| Compound | Symmetry | Case | Functional | Remark | Result |
|---|---|---|---|---|---|
| Cs1 O1 | Immm | - | DFT-PBEsol | - | mean high-frequency relative permittivity 3.289; n_avg (long-wavelength limit, mean over directions) 1.814 |
| Pt2Mo-type VNi2(001) slab | - | 7.5-Å-thick slab | DFT-PBEsol | - | average nearest-neighbor distance ⟨d_NN⟩ 2.464 Å; slab thickness between the outermost nuclei 6.166 Å; min. internuclear distance 2.454 Å |
| In1 Pd1 Sn1 | P3m1 | - | DFT-PBE | - | lattice parameter a 3.430 Å; lattice constant c 6.510 Å |
| demicheleite-(I) (BiSI) | - | (010) face, 4.2-Å-thick slab | DFT-r2SCAN | - | surface formation energy 0.18 J/m^2 |
| Ga2 Sc1 | Fd-3m | - | DFT (LDA) | doubtful: it includes the strain energy of another functional's geometry | formation energy -0.58 eV atom⁻¹ |
| 4H-SiC | - | C-site N (N_C) (site 1 of 2), 1/16 substitution | DFT-PBE | - | lattice parameter a 3.091 Å; lattice constant c 10.09 Å; average of the 4 shortest interatomic distances from the doping site 1.929 Å; volume change per atom -0.500 % |
| C5 Ge1 Si6 | C2 | - | DFT-PBEsol | - | computed bandgap energy 0.00 eV |
| Ga1 In1 N1 Sb1 | R3m | neutral N vacancy defect (Vac_N), simulation box of 28 atoms | DFT-PBEsol | - | largest atomic shift in the host crystal 1.352 Å |
| Al1 Ga1 In2 O6 | R3 | - | DFT-PBE | - | ΔH_mix relative to InGaO3 (R3c) and InAlO3 (R3c) 3.854 meV per atom; maximum phonon frequency at Γ (simulation cell) 628.4 cm⁻¹ |
| half-Heusler ScAuSn(110) slab | - | 11.5-Å-thick slab | DFT-PBE | - | surface formation energy 1.26 J/m^2 |
| Al5 Cu1 Ir1 Ni2 Pt1 | Cm | - | DFT-PBE | - | mean atomic volume 14.5 Å^3/atom |
| Ge1 Sb1(001) slab | Fm-3m | 11.4-Å-thick slab | DFT-PBE | - | computed bandgap energy 0.00 eV |
| Al1 In1 P2 | P-4m2 | - | PET-OMat-S (machine-learned potential) | - | bulk elastic modulus 71 GPa |
| Al2 Mg1 O6 Ti1 | P-3m1 | neutral Mg vacancy defect (Vac_Mg), 40-atom simulation cell, with respect to the elemental phases | DFT-r2SCAN | - | formation enthalpy 10.17 eV |
| Ni1 Pt1 Si2(010) slab | Pmn2_1 | 10.8-Å-thick slab | DFT-PBEsol | - | density of states within about 0.2 eV of the Fermi energy 0.332 states/eV per atom |
| Pb4 Se5 Sn1(110) slab | I4/mmm | 12.1-Å-thick slab | DFT-PBEsol | - | computed direct gap E_g,dir 0.588 eV |